MgLuIn3Tl3 (P-4m2, #115), +0.5% equibiaxial strain in (001) by PET-OMat-S (machine-learned potential) → energy difference ΔE with respect to the unstrained lattice 0.217 meV atom⁻¹, average in-plane stress (tensile positive) 0.248 GPa
ScIn2AlO6 (R3), -1.2% biaxial strain in the (0001) plane by DFT-PBEsol → energy difference ΔE with respect to the unstrained lattice 4.057 meV atom⁻¹, average in-plane stress (tensile positive) -4.665 GPa
rhombohedral GeSe (R3m), -1% biaxial strain in the (0001) plane by DFT-PBE → energy difference ΔE with respect to the unstrained lattice 1.424 meV atom⁻¹, average in-plane stress (tensile positive) -0.953 GPa
Hf2VN3 (P2/m, #10), +2.4% (001) biaxial strain, out-of-plane dimension fixed by MACE-MPA-0 (machine-learned potential) → energy difference ΔE with respect to the unstrained lattice 20.18 meV atom⁻¹, average in-plane stress (tensile positive) 11.57 GPa